Calculated properties

Task: estimate the HSE06 result for Na2MgSn2S6 in C2/m.
Answer: frequency of the highest optical mode at Γ calculated with the HSE06 hybrid functional, neglecting LO–TO splitting 337 1/cm, Raman scattering efficiency of the strongest peak above 50 cm⁻¹ (HSE06) 675.3 10⁻⁹ per cm and steradian, total Raman dS/dΩ (HSE06, non-LO modes with ω > 50 cm⁻¹) 1286.2 10⁻⁹ per cm and steradian, integrated intensity of the strongest Raman mode normalized to the total spectral area, calculated with HSE06 53 % and ω of the strongest Raman mode in HSE06 316 1/cm

Q: What does HSE06+D3 give for bromine nitrate (NO3Br) in P212121?
A: The frequency of the highest optical mode at Γ calculated with the HSE06 hybrid functional, neglecting LO–TO splitting is 1686 1/cm, the fraction of the total IR intensity in the strongest line (HSE06) is 41 %, the HSE06 integrated intensity of the strongest infrared band is 1426 km/mol per formula unit, the total IR intensity per unit volume (HSE06) is 41.38 km/mol per Å³ and the position of the strongest IR peak (HSE06) is 1298 1/cm.